First-principles data

Lu2TiO5 (C2/c, #15) by r²SCAN => heat of formation -3.6 eV per atom
Li3AsSe4 (I-42m, #121) by r2SCANh => heat of formation -0.9 eV per atom